Formula; Symmetry; Theory; Result
tetragonal MgLiBN2; I-4m2, No. 119; r²SCAN; volume 12.6 Å³ per atom
YAgS2; R-3m; r²SCAN; electronic permittivity by r2SCAN 6.78